{"compound": "Ac1 Br1 F1 I1", "space_group": "R3m", "method": "r²SCAN shifted to the HSE06 gap+SOC", "photon energy hν at the 1 per micron onset of direct absorption [eV]": 4.30, "calculated optical absorption onset relative to Eg [eV]": 0.08, "photon energy hν at the 10 per micron onset of direct absorption [eV]": 5.42, "α_dir(589 nm) [per μm]": 0.00, "theoretical maximum power conversion efficiency of a 0.5 μm thick solar cell from direct absorption [%]": 0.0}
{"compound": "O6 Sb1 Sr2 Y1", "space_group": "R-3", "method": "r²SCAN shifted to the HSE06 gap", "photon energy hν at the 1 per micron onset of direct absorption [eV]": 6.18, "calculated optical absorption onset relative to Eg [eV]": 0.45, "photon energy hν at the 10 per micron onset of direct absorption [eV]": 6.61, "α_dir(589 nm) [per μm]": 0.00, "theoretical maximum power conversion efficiency of a 0.5 μm thick solar cell from direct absorption [%]": 0.0}